DFT results

[r2SCAN ΔSCF on r2SCAN+rVV10 geometries] bare hexagonal La2O3(0001), Cl atom (bonded to Hf, and to La of the surface; one of 2 alike) of intact adsorbed HfCl4, coverage 0.83 per nm² (remark: not checked against measurements): initial-state term of ΔE_B(Cl 2p3/2) relative to Cl attached to Hf in HfCl₄ gas = -1.57 eV